DFT results

Task: estimate the PBE0-D3(BJ)//ωB97X-D3(BJ) (ωB97X-V for some structures) result for the gas-phase ligand exchange WH(O)Cl3 + SiH4 → WH2(O)Cl2 + SiH3Cl (remark: not checked against measurements; part of the path wasn't followed, so the barrier may be higher).
Answer: enthalpy barrier at 298 K with respect to the free reactants on the singlet potential energy surface 62.3 kJ mol⁻¹

Task: estimate the r²SCAN-D4//ωB97X-D3(BJ) result for the insertion channel of the gas-phase SiHCl + Si(CH3)4 reaction leading to CH3SiHClSi(CH3)2CH3 (remark: the same calculation in ωB97M-V missed its lab check on activation energies).
Answer: enthalpy barrier at 298 K with respect to the free reactants on the singlet potential energy surface 42.8 kJ mol⁻¹